Computed values

Compound; Space group; Case; Functional; IP [eV]
Na2MnCl4 (sodium manganese chloride); Pbam; (111) slab; r²SCAN; 5.9
scheelite-type hafnium orthosilicate; -; (001) slab; r²SCAN; 7.8
CaMnGeO4; Pnma; (100) slab; r2SCAN+U; 2.8
NaCu2O2 (sodium copper oxide); Pnma; (001) slab; r2SCAN+rVV10; 3.3
Cu2GeO3; Cmc2_1; (100) slab; r²SCAN; 4.9
Y2TeO6; P2_12_12_1; (120) slab; r²SCAN; 6.2
BaZnSbF; P4/nmm; (102) slab; r2SCAN+rVV10; 3.4
cadmium tellurate (CdTeO4); Pbcn; (110) slab; r²SCAN; 7.5
ZnGa2GeN4; Pmn2_1; (110) slab; r2SCAN+rVV10; 6.0
Ca3(BO3)P; P63/mmc; (10-12) surface; r2SCAN+rVV10; 2.7
Ti3WN6 (titanium tungsten nitride); Cmc2_1; (110) slab; r²SCAN; 6.0
cubic double perovskite barium magnesium tungstate; -; (110) slab; r2SCAN+rVV10; 5.8
ScAlN2 (scandium aluminum nitride); Pmc2_1; (110) slab; r²SCAN; 4.4
KTiNbO5 (potassium titanium niobium oxide); Pnma; (001) slab; r2SCAN+rVV10; 6.2
CuAu-ordered InGaSb2; P-4m2; (112) slab; r²SCAN; 4.7
Ba3In2O5F2; I4/mmm; (001) surface; r²SCAN; 3.5
KLi2P; P6/mmm; (10-10) surface; r²SCAN; 2.6
Ga2Si2O7; P-1; (010) surface; r²SCAN; 8.6
magnesium thioaluminate (MgAl2S4); P-3m1; (0001) slab; r2SCAN+rVV10; 5.6
copper(II) metavanadate (CuV2O6); P-1; (10-1) slab; r2SCAN+U; 7.4
strontium diarsenate (Sr2As2O7); C2/m; (110) slab; r²SCAN; 6.3
NaBiSe2; R-3m; (10-14) surface; r2SCAN+rVV10; 5.0
CuAuS; Cmme; (021) surface; r²SCAN; 5.6
chalcopyrite MgSnP2; -; (110) slab; r2SCAN+rVV10; 5.7
ZrSi2O6; C2/c; (110) slab; r²SCAN; 7.2
indium sulphide (In2S3); R-3m; (0001) slab; r2SCAN+rVV10; 7.1
GdYV2O8 (gadolinium yttrium vanadium oxide); I-4m2; (100) slab; r2SCAN+U; 7.5
Hf2TiO6 (hafnium titanium oxide); C2/c; (31-1) slab; r²SCAN; 7.5
Tl3VSe4 (thallium vanadium selenide); I-43m; (110) slab; r2SCAN+rVV10; 5.4
Sb2OSeS; C2/m; (01-1) slab; r2SCAN+rVV10; 5.3
Sr2MnMoO6; P21/c; (010) surface; r2SCAN+U; 4.8
Na2Zn2Si2O7; Ama2; (100) slab; r²SCAN; 5.7